DFT results

Mg3PdGa2Al3 in P-62m by r2SCAN -> D(E) averaged from about 0.2 eV below to about 0.2 eV above E_F 0.338 states/eV per atom
ZrCu2In in Fm-3m by HSE06 -> D(E) averaged from about 0.2 eV below to about 0.2 eV above E_F 0.268 states/eV per atom, average Fermi velocity 8.569 10⁵ m/s